Simulation summary

CCSD(T)//ωB97X-D3(BJ) predicts that dissociative electron capture by gaseous Nb(OH)3 to form the Nb(OH)2⁻ anion and neutral OH (remark: not checked against measurements; a ground state's spin is unsure; spin-contaminated) has a thermodynamic threshold energy at 0 K of 4.09 eV.
B2GP-PLYP-D3(BJ)//ωB97X-D3(BJ) predicts that the gas-phase dissociative electron attachment e⁻ + GeBr4 → GeBr3⁻ + Br (remark: not checked against measurements) has a thermodynamic threshold energy at 0 K of -0.73 eV.